First-principles data

compound & symmetry & system & method & remark & result \\
\hline
MoReS$_2$Te$_2$ & Imm2, #44 & (1 1 0) surface plane, t$_{film}$ = 5.0 Å & RPBE & - & electronic density of states near the Fermi level (within about 0.2 eV) 0.507 states/eV per atom \\
Al$_3$Ir$_2$Mn$_3$ & P$\bar{6}$m2, #187 & - & optB88-vdW & doubtful: the average over energy may be far from the value at the Fermi level itself, and can even change the other way & spin polarization near the Fermi level -16.87 % \\